Calculated properties

| crystal | space group | functional | bandgap calculated with spin–orbit coupling (SOC) [eV] |
|---|---|---|---|
| ScAu4ZnAl2 | R-3m, no. 166 | DFT (r2SCAN) | 0.00 |